Computed values

wurtzite AlN (P6$_3$mc, No. 186), Sr$_\text{Al}$ center, charge 0, spin 1/2, about Cs symmetry, nucleus: Al with 4 N at 1.87 to 1.90 Å, 4.48 Å from the atom with the most spin, mean of 2 alike
functional: r²SCAN on HSE06 geometries
remark: the isotropic part lacks core polarization
²⁷Al isotropic hyperfine coupling constant: 3.53 MHz
axial part b of the aluminum-27 hyperfine interaction (A∥ = A$_{iso}$ + 2b): 1.75 MHz

theta-Al2O3 (C2/m), vacancy of O next to a vacancy of O, charge +1, spin 1/2, on the O site with 3 Al at a mean 1.83 Å and the O site with 3 Al at a mean 1.79 Å, about C1 symmetry, nucleus: Al with 3 O at 1.77 to 1.82 Å, 2.62 Å from the atom with the most spin
functional: r²SCAN on HSE06 geometries
remark: this charge is never the stable one; the isotropic part lacks core polarization
²⁷Al isotropic hyperfine coupling constant: 128 MHz
axial part b of the aluminum-27 hyperfine interaction (A∥ = A$_{iso}$ + 2b): 8.13 MHz